Computed values

According to DFT-r2SCAN, Cr4BC in P4/mbm ((2+2) SL) has a formation enthalpy of -0.02 eV per atom.

According to DFT-r2SCAN, BaSrCuO3 in Pmmn ((2+2) SL) has a formation enthalpy of -2.24 eV per atom.

According to r²SCAN+D3(BJ)-ATM, AuIn in P63/mmc has a formation enthalpy of -0.27 eV per atom. When AuIn (phase not stated) is measured, the formation enthalpy is -10.8 kcal/mol (298.15 K).

According to vdW-DF2, Cr2TiSe4 in C2/m (remark: doubtful: it includes the strain energy of another functional's geometry) has a formation enthalpy of -0.65 eV per atom.

According to PET-MAD-S 1.6 (machine-learned potential), ordered Hf2In0.5Ga0.5C in R-3m ((1+1) SL) has a formation enthalpy of -0.84 eV per atom.

At the SCAN+rVV10 level, TaMnO2F4 in P4/mmm ((2+2) SL) (remark: not the ground state; doubtful: it includes the strain energy of another functional's geometry) shows a formation enthalpy of -2.74 eV per atom.

According to r²SCAN+rVV10, a sheet of CaTlSCl has a formation enthalpy of -1.77 eV per atom.

At the PET-OMat-S (machine-learned potential) level, MgPtAl in P63/mmc shows a formation enthalpy of -0.80 eV per atom.

According to DFT-r2SCAN, CoIr2PdSi2Ge2 in P1 (2 + 2 superlattice) has a formation enthalpy of -0.50 eV per atom.

According to MACE-MPA-0 (machine-learned potential), Hf4Co2NiPt in P-1 ((2+2) SL) has a formation enthalpy of -0.63 eV per atom.

According to SOGGA, ordered Ba0.5Sr0.5FeCoP2 in C222 ((1+1) SL) has a formation enthalpy of -0.93 eV per atom.

According to BEEF-vdW, Zr2CuRh in Cmmm (2 + 2 superlattice) (remark: doubtful) has a formation enthalpy of -0.45 eV per atom.

According to PET-OMat-S (machine-learned potential), La2CoPdGe4Si2 in P4mm ((2+2) SL) has a formation enthalpy of -0.65 eV per atom.

At the RPA@r²SCAN level, ZrTiIr6 in Fm-3m (1 + 1 superlattice) shows a formation enthalpy of -0.77 eV per atom.

According to r²SCAN+D3(BJ), Y2AlSn2 in Immm (remark: doubtful: it includes the strain energy of another functional's geometry) has a formation enthalpy of -0.69 eV per atom.

At the r²SCAN+D3(BJ) level, TaWS4 in R3m ((1+1) SL) shows a formation enthalpy of -1.12 eV per atom.